PBEsol gives tetragonal NiRuW2 in No. 139 an atomic volume of 13.7 Å3/atom.